compound  space group  system  theory  remark  result
Mo2YSbO9  C2/c  Zr incorporated on the Y sublattice (Zr_Y), 4e site (0, 0.67, 0.25)  r2SCAN with HSE06 band edges  further charges may be stable  E(1+/0) - E_VBM 3.00 eV; E_CBM - E(1+/0) 1.23 eV
CaGe4O9  C2  F incorporated on the O sublattice (F_O), on the 4c site with fractional coordinates (0.22, 0.67, 0.4)  r2SCAN with HSE06 band edges  -  E(1+/1-) - E_VBM 3.87 eV; E_CBM - E(1+/1-) 1.30 eV
rubidium hexafluorohafnate (Rb2HfF6)  P-3m1  (0001) surface, outermost layer Rb, subsurface 3 F  r2SCAN meta-GGA  -  average surface stress (fxx + fyy)/2 (positive in tension) 0.0 N/m
CdMgSe2  P-4m2  Cd self-interstitial (Cd_i)  r2SCAN+rVV10 with HSE06 band edges  further charges may be stable  E(2+/1+) - E_VBM 2.12 eV; E_CBM - E(2+/1+) 0.37 eV; E(1+/0) - E_VBM 2.31 eV; E_CBM - E(1+/0) 0.19 eV
Y2Ba2O5  C2/m  Ho incorporated on the Y sublattice (Ho_Y), Δμ at the growth limit of lowest defect ΔHf  r2SCAN with HSE06 band edges  -  defect formation energy with EF halfway between the VBM and CBM 0.13 eV
C2H16N4O18P2U2  P-1  (01-1) surface, outermost layer O, subsurface OHN  r2SCAN+rVV10  -  outward relaxation of surface O atoms relative to the slab center -0.25 angstrom
GaMo2C MAX phase  P6_3/mmc  neutral C monovacancy (V_C), C-rich regime  r2SCAN meta-GGA  -  energy of formation 0.18 eV
CdCu2GeTeSe3  Cm  Li incorporated on the Cd sublattice (Li_Cd), Δμ at the growth limit of lowest defect ΔHf  r2SCAN+rVV10 with HSE06 band edges  -  defect formation energy with EF halfway between the VBM and CBM 0.21 eV
SrGe2P2  P4_2mc  Ge monovacancy (V_Ge), 4e site, x = 0.33, y = 0.5, z = 0.37, in the growth limit that most favours the defect  r2SCAN with HSE06 band edges  further charges may be stable  defect formation energy with EF halfway between the VBM and CBM 1.27 eV
Cd3MgSe4  P-43m  Cd monovacancy (V_Cd)  r2SCAN+rVV10 with HSE06 band edges  -  number of unpaired electrons in the +2 charge state 0.00; number of unpaired electrons in the -1 charge state 1; number of unpaired electrons in the -2 charge state 0.00
thortveitite-type magnesium pyrophosphate  -  O self-interstitial (O_i)  r2SCAN with HSE06 band edges  -  no-phonon line energy for electron trapping by the defect in charge state -1 4.51 eV; reorganization energy for electron capture by the q = -1 defect 2.16 eV; mean phonon energy Eph for capture of an electron by the -1 charge state 80 meV; lower-bound estimate of the Huang–Rhys parameter S for electron trapping in charge state -1 26.9; classical nonradiative multiphonon (NMP) barrier for electron capture in charge state -1 0.64 eV; luminescence band maximum for radiative capture of an electron by the defect with charge -1 2.35 eV
quartz (silica)  P3_221  Na–S complex (Na_i–S_O)  PBE0  S_O–Na_i(+3) may not be converged; the host may rearrange around S_O–Na_i(+3)  E(3+/0) - E_VBM 2.65 eV
zircon-type hafnium silicate  -  P–N complex (P_Si–N_O)  PBE0  N_O–P_Si(-4) has rearranged away from the named sites; some electrons of N_O–P_Si(-4) may be the host's own  E(2-/4-) - E_VBM 7.28 eV
NaTbP2S6  P-1  (101) surface, ending in 2 S over S, from the bulk band edges  r2SCAN meta-GGA  4f levels left out  valence band maximum below the vacuum level 6.25 eV
lanthanum(III) molybdate (La2Mo3O12)  P-42_1m  -  r2SCAN meta-GGA  -  closest Mo–O contact distance 1.75 angstrom; closest La–O contact distance 2.38 angstrom
TaMoN  P4/nmm  (100) surface, ending in TaMoN over TaMoN  r2SCAN meta-GGA  -  average surface stress (fxx + fyy)/2 (positive in tension) 2.0 N/m
ZnCdMg30O32  P4/mmm  (001) surface, outermost layer Mg7CdO8, subsurface Mg8O7, from the bulk band edges  HSE06 hybrid DFT  -  EA -0.03 eV
NiCu3  R-3m  (10-14) surface, ending in NiCu3 over NiCu3  r2SCAN meta-GGA  -  work function Φ 4.88 eV
MgBaSi  Pnma  (001) surface, outermost layer Ba, subsurface Si  r2SCAN meta-GGA  The ionisation energy lies outside the usual range, so it may be wrong  surface energy 0.77 J m⁻²
TaLi5O5  C2/m  (010) surface, outermost layer TaLi5O5, subsurface TaLi5O5, from the bulk band edges  HSE06 hybrid DFT  -  EA 1.13 eV
AgSiTeO6  C2/c  (110) surface, outermost layer Si, subsurface 2 O (out of TeO2), O, O, Te (out of TeO2) and Ag2O4  r2SCAN meta-GGA  -  depth of empty surface states below the conduction band minimum 0.41 eV; average surface stress (fxx + fyy)/2 (positive in tension) -0.4 N/m
MoVAlO7  Pnma  (010) surface, outermost layer 2 O, subsurface AlVMoO3, from the bulk band edges  HSE06 hybrid DFT  -  EA 5.78 eV
GaAuV  P4/nmm  (101) surface, outermost layer Ga, subsurface V  r2SCAN meta-GGA  -  surface energy 1.44 J m⁻²
GaInBa2O5  Imma  small hole polaron  r2SCAN meta-GGA  -  energy gain upon self-trapping 0.01 eV; trap level above the valence band edge 0.75 eV; distortion energy E_dist 0.74 eV